Crystal  Symmetry  Case  Theory  Remark  Result
AlBeB  F-43m, no. 216  temperature: 300, grain: 20  r2SCAN+rVV10  -  r2SCAN BTE 4ph share of heat-carrying phonon scattering at room temperature 5.2 %; Λ at κ_cum/κ_L = 0.5 (r2SCAN phonon BTE, 300 K) 80.3 nm
In2ZnCo  P42/mnm, no. 136  temperature: 300  Boltzmann equation in PET-MAD, on a structure that the potential relaxed and DFT didn't  without scattering by electrons  mean lattice thermal conductivity κ_L at room temperature (BTE, machine learning potential) 2.29 W/m-K; maximum directional lattice thermal conductivity κ_lat at room temperature (BTE with MLIP force constants) 2.31 W/m-K; lowest principal lattice thermal conductivity (LTC) at room temperature from a phonon BTE calculation with a machine learning potential (MLP) 2.28 W/m-K; highest-to-lowest directional ratio of lattice thermal conductivity κ_l at room temperature obtained by solving the BTE with a machine learning potential (MLP) 1.02; mean phonon thermal conductivity κ_ph at room temperature for isotopically pure material (Boltzmann transport, machine-learned force field) 2.30 W/m-K; lattice contribution to the a-axis thermal conductivity at room temperature (MLFF + BTE) 2.28 W/m-K